CoNi2RuSi8 (P4/mmm) was studied in GFN1-xTB (tight binding), where its B0 equals 119 GPa.

Within PET-OMAD-S (machine-learned potential), Na3PSe4 (P-421c) is found to have a B0 of 23 GPa.

Within MEAM (force field), MnCoNi6 (P4/mmm, #123) is found to have a B0 of 186 GPa.

Within EAM (force field), L10 PdPt (P4/mmm) is found to have a B0 of 269 GPa.